Task: estimate the r2SCAN result for a (10-12)-oriented surface of MnFe4Ga [#156].
Answer: E_surf 1.98 J/m²

Q: What does r2SCAN give for a (310)-oriented surface of Th5Rh2 [#15]?
A: The E_surf is 1.29 J/m².

Task: estimate the r2SCAN result for a (102)-oriented surface of Sr2InF7 [#14].
Answer: E_surf 0.50 J/m²

Q: What does r2SCAN+rVV10 give for a (010)-oriented surface of Ag2CdSiS4 [#7]?
A: The E_surf is 0.40 J/m².

Q: What does r2SCAN give for a (110)-oriented surface of MnFeGa2 [#123]?
A: The E_surf is 1.55 J/m².

Q: What does r2SCAN give for a (131)-oriented surface of Zr2Te3 [#12]?
A: The E_surf is 0.42 J/m².

Task: estimate the r2SCAN result for a (110)-oriented surface of L12 YIn3.
Answer: E_surf 0.85 J/m²

Q: What does r2SCAN give for a (11-1)-oriented surface of high-temperature LaBO3?
A: The E_surf is 0.64 J/m².

Q: What does r2SCAN give for a (001)-oriented surface of Ra4Hf3TiO12 [#123]?
A: The E_surf is 1.05 J/m².

Task: estimate the r2SCAN result for a (20-21)-oriented surface of Al2C [#194].
Answer: E_surf 1.58 J/m²

Q: What does r2SCAN+rVV10 give for a (100)-oriented surface of MgSn2O3 [#63]?
A: The E_surf is 0.22 J/m².

Q: What does r2SCAN give for a (11-26)-oriented surface of Pr3Rh7Pd2 [#166]?
A: The E_surf is 1.75 J/m².

Q: What does r2SCAN give for a (041)-oriented surface of Mg2Pd5Al [#55]?
A: The E_surf is 1.52 J/m².

Task: estimate the r2SCAN result for a (10-10)-oriented surface of 211 MAX phase Zr2AlC.
Answer: E_surf 1.72 J/m²

Task: estimate the r2SCAN result for a (211)-oriented surface of Zr4BN [#74].
Answer: E_surf 2.02 J/m²

Q: What does PBEsol give for a (10-11)-oriented surface of Cu2HfGa [#194] (remark: perhaps lowered by a distortion)?
A: The E_surf is 2.11 J/m².

Task: estimate the r2SCAN+rVV10 result for the (111) surface of chalcopyrite ZnSnP2 [I-42d] (remark: may be polar).
Answer: E_surf 1.11 J/m²

Task: estimate the r2SCAN result for a (211)-oriented surface of BaSrInSbO6 [#216].
Answer: E_surf 1.46 J/m²

Q: What does r2SCAN+rVV10 give for a (310)-oriented surface of Y5CdTe4 [#87]?
A: The E_surf is 0.67 J/m².

Task: estimate the r2SCAN result for a (2-1-12)-oriented surface of Ti6O [#163].
Answer: E_surf 2.29 J/m²

Q: What does r2SCAN give for a (111)-oriented surface of KPt2 [#227]?
A: The E_surf is 0.90 J/m².

Q: What does r2SCAN give for a (21-31)-oriented surface of Zr3Cu4Si2 [#189]?
A: The E_surf is 2.08 J/m².

Task: estimate the r2SCAN result for the (150) surface of ThAl4Si2 [Cmmm].
Answer: E_surf 1.02 J/m²

Q: What does r2SCAN give for the (103) surface of NaAu4In2 [I4/mmm]?
A: The E_surf is 0.49 J/m².